| Compound | System | Theory | Remark | Result |
|---|---|---|---|---|
| NH_ads → H_ads + N_ads on the (110) surface of molybdenum | - | optB88-vdW//rev-vdW-DF2 | not checked against measurements | ΔrE for separately adsorbed species -0.20 eV |
| elementary step SiCl2I* + * → SiClI* + Cl* on tetragonal MoSi2(112) with Si termination | - | RPBE//rev-vdW-DF2 | not checked against measurements | ΔrE for separately adsorbed species -0.22 eV |
| Sc(C2H5)Cl2(ads) → Sc(C2H4)Cl2(ads) + H(ads) on Al3Sc(111) with mixed Al/Sc termination | - | RPBE//rev-vdW-DF2 | this method puts whole depositions too far uphill | ΔrE for separately adsorbed species 0.34 eV |
| pristine Ru(0001) | reaction [C6H15O3Si]* + Ru(tmm)(CO)3 → [C6H15O3Si]Ru(tmm)(CO)2* + CO (Ru(tmm)(CO)3 = tricarbonyl(trimethylenemethane)ruthenium) at a full inhibitor layer of trimethoxy(propyl)silane (bound by Si(nPr)(OMe)3 → SiC6H15O3* + ½ H2; 1.9 per nm²), in-plane cell area 1.57 nm² | rev-vdW-DF2//r2SCAN+rVV10 | not checked against measurements; the separated products may be too high | net reaction energy with reactants and products at infinite separation 1.25 eV |
| hydroxylated HfO2 (monoclinic) (-111), 2.3 terminal + 2.3 bridging OH/nm^2 | reaction Mo(CO)6 → Mo(CO)5* + CO (neutral ligand's displacement), in-plane supercell area 1.31 nm² | rev-vdW-DF2//r2SCAN+rVV10 | not checked against measurements | net reaction energy including product desorption, from separated reactants to separated products 0.22 eV; reaction energy to the adsorbed product state, referenced to the separated reactants, before desorption -0.12 eV; E_des of the gaseous product 0.34 eV |
| β-Si3N4(0001) with 6.0 OH and 6.0 NH per nm² | reaction aniline → NHPh* + H* (by N-H scission, opening one of the surface's Si-N bonds), 1.50 nm² cell | r2SCAN+rVV10 | not checked against measurements; the slab has a lower form | reaction energy to the adsorbed products, relative to the separated reactants 1.03 eV |
| clean TiN(100) | reaction Ru(tmm)(CO)3 → Ru(tmm)(CO)2* + CO* (Ru(tmm)(CO)3 = tricarbonyl(trimethylenemethane)ruthenium) at a full inhibitor layer of thiophene (bound by thiophene → C4H3S* + ½ H2; 3.9 per nm²), less one molecule per cell,, in-plane cell area 1.78 nm² | rev-vdW-DF2//r2SCAN+rVV10 | not checked against measurements | reaction energy to the adsorbed products, relative to the separated reactants 0.22 eV |
| reaction AlI* → Al* + I* on Al/Ni-terminated NiAl(110) precovered with 3.2 I per nm² | slab cell with a surface area of 0.94 nm² | r2SCAN+rVV10//rev-vdW-DF2 | this method puts whole depositions too far uphill | ΔrE for separately adsorbed species 0.64 eV |
| In2O3 in non-crystalline form | reaction In-O + HF → In-F + H-O of one molecule with one In-O bond, one representative bond, d(In–O) = 2.14 Å, forming ∠In–O–In = 100° and 118°, attacked In bound to 6 O, leaving O to 3 In | r2SCAN+rVV10 | this method missed its lab check on reaction energies; a learned potential made the glass; other bonds change too; the search is unsure in glasses with a metal; the molecule falls apart with no barrier; the attacked bond doesn't fully break | ΔrE relative to the infinitely separated molecule and glass, negative if exoergic -0.09 eV |
| dissociation of CH3NH2* into CH3* and NH2* on Mo/N-terminated β-Mo2N(001) | - | rev-vdW-DF2 | not checked against measurements | ΔrE for separately adsorbed species -0.43 eV |
| CH2_ads → CH_ads + H_ads on aluminum-terminated RuAl(100) | - | optB88-vdW//rev-vdW-DF2 | not checked against measurements | ΔrE for separately adsorbed species 0.58 eV |
| amorphous Al2O3 with 7.2 OH per nm² | reaction O-H* + Mo(NtBu)2(NMe2)2 → O-Mo(NtBu)2(NMe2)* + HNMe2 (Mo(NtBu)2(NMe2)2 = bis(tert-butylimido)bis(dimethylamido)molybdenum) at a full inhibitor layer of ethanol (bound by EtOH + OH* → C2H5O* + H2O; 5.4 per nm²), 1.11 nm² cell | ωB97M-V//r2SCAN+rVV10 | not checked against measurements; a surface atom is drawn up, over an unknown barrier; one patch of a glass that a learned potential made; the separated products may be too high; the slab has a lower form | net reaction energy with reactants and products at infinite separation 0.98 eV |